Calculated properties

Nb3Al [#223], free-standing (111) slab, 1.09 nm thick,, 15 atomic layers, symmetric Al termination
functional: RPBE on rescaled r2SCAN geometries
remark: not checked against measurements
energy per atom relative to the bulk crystal at 0 K (excess atoms referenced to Al metal): 0.340 eV per atom
0 K surface excess energy per nominal area with a metallic Al reservoir for off-stoichiometric atoms: 1.66 J/m^2

Ni2Al3 [#164], free-standing [2-1-10] nanowire (d = 0.46 nm), Al3Ni2 per period, 5 atoms in total
functional: PBEsol on rescaled r2SCAN geometries
remark: not checked against measurements
formation energy per atom relative to the parent bulk crystal at 0 K: 1.567 eV per atom
excess energy normalized by the nominal surface area at 0 K: 2.16 J/m^2

OsSi [#221], free-standing (110) slab, 0.42 nm thick,, 2-layer slab
functional: PBEsol on rescaled r2SCAN geometries
remark: not checked against measurements
formation energy per atom relative to the parent bulk crystal at 0 K: 0.887 eV per atom
excess energy normalized by the nominal surface area at 0 K: 2.33 J/m^2

Pd2Al3 [P-3m1], free-standing 0.44 nm thick (10-10) film, 4 atomic layers, both faces Al-terminated
functional: PBEsol on rescaled r2SCAN geometries
remark: not checked against measurements
energy per atom relative to the bulk crystal at 0 K (excess atoms referenced to Al metal): 0.656 eV per atom
0 K surface excess energy per nominal area with a metallic Al reservoir for off-stoichiometric atoms: 1.46 J/m^2

Co [P63/mmc], free-standing 1.84 nm thick (11-20) film, 15 atomic layers
functional: DFT (PBEsol)
remark: not checked against measurements
formation energy per atom relative to the parent bulk crystal at 0 K: 0.206 eV per atom
excess energy normalized by the nominal surface area at 0 K: 2.93 J/m^2

ZrN [Fm-3m], free-standing 0.45 nm diameter [100] nanowire, 6 atoms per repeat, as Zr3N3
functional: RPBE on rescaled r2SCAN geometries
remark: not checked against measurements; run without spin, though it may be magnetic
formation energy per atom relative to the parent bulk crystal at 0 K: 1.329 eV per atom
excess energy normalized by the nominal surface area at 0 K: 1.95 J/m^2

VSi2 [P6222], free-standing 1.05 nm thick (0001) film, 5 atomic layers
functional: RPBE on rescaled r2SCAN geometries
remark: not checked against measurements
formation energy per atom relative to the parent bulk crystal at 0 K: 0.294 eV per atom
excess energy normalized by the nominal surface area at 0 K: 1.94 J/m^2

CoSi [#198], free-standing [111] nanowire (d = 1.32 nm), Co49Si49 per period, 98 atoms in total
functional: RPBE on rescaled r2SCAN geometries
remark: not checked against measurements
formation energy per atom relative to the parent bulk crystal at 0 K: 0.451 eV per atom
excess energy normalized by the nominal surface area at 0 K: 2.19 J/m^2